First-principles data

compound; space group; system; theory; remark; result; observed
Sc4CSeS2; P2/m, #10; -; PET-MAD-S 1.6 (machine-learned potential); -; V/N 17.3 Å³ per atom; -
BeZn2CdTe4; P-42m, #111; -; TM; -; heat of formation -0.31 eV per atom; -
ordered W0.25Mo0.75Se2; P-6m2, #187; under uniaxial strain of -1.5% in the [11-20] direction; GFN1-xTB (tight binding); doubtful: it relaxed to a cell whose proportions differ from the given one's by over 8%; frequency of the lowest Γ-point optical mode (negative values denote imaginary frequencies) 12.64 cm⁻¹; -
rutile-type zirconium(IV) oxide; -; -; rSCAN; -; calculated band gap 4.07 eV; ZrO2 (phase not stated): band gap 5.8 eV (gate oxide)
MgIn3; Fmmm; -; DFT (PBEsol); -; D(E) averaged from about 0.4 eV below to about 0.4 eV above E_F 0.408 states/eV per atom; -
BaPt2Zn2; I4/mmm, #139; -; HSE12; -; calculated band gap 0.00 eV; -
B2NP; P3m1, #156; (10-10) plane strained biaxially by +2%; PET-OMAD-S (machine-learned potential); -; "strain energy 11.75 meV per atom; average in-plane stress (σ_xx + σ_yy)/2 (tensile > 0) 10.36 GPa"; -
CuGeP2; I-42d, #122; -; r2SCAN meta-GGA; -; frequency of the lowest Γ-point optical mode (negative values denote imaginary frequencies) 107.0 cm⁻¹; -
Sr2AlAu; Amm2, #38; -; PET-OMat-S (machine-learned potential); without LO-TO splitting; top zone-centre optical mode 256 cm⁻¹; -
Ca2Li3Ga; Cm, #8; -; r2SCAN meta-GGA; -; "D(E) averaged from about 0.2 eV below to about 0.2 eV above E_F 0.539 states/eV per atom; orientationally averaged unscreened plasma frequency 3.040 eV; ρ_0λ averaged over transport directions 22.91 10⁻¹⁶ Ω m²"; -
Cu3AsO2Se2; C2, #5; -; DFT-LDA; -; D(E) averaged from about 0.2 eV below to about 0.2 eV above E_F 0.611 states/eV per atom; -
Sc4As3Se; Cmmm, #65; -; r2SCAN meta-GGA; -; heat of formation -1.72 eV per atom; -
K2SnHfSe4; P2/m, #10; strained +1.12% in shear between [100] and [010]; r2SCAN meta-GGA; without LO-TO splitting; top zone-centre optical mode 184 cm⁻¹; -
HgO (mercury monoxide); P3_221, #154; (11-20) plane strained biaxially by +3%; TASK; -; calculated min. direct gap 2.183 eV; -
FrAu2CuSe2; C2/m, #12; -; DFT (PBEsol); without LO-TO splitting; top zone-centre optical mode 305 cm⁻¹; -
LaAuCuGa; R3m; on the lattice of LaNiCuGa; HSE06 hybrid DFT; -; "D(E) averaged from about 0.2 eV below to about 0.2 eV above E_F 0.527 states/eV per atom; mean magnitude of the group velocity on the Fermi surface 4.902 10⁵ m/s"; -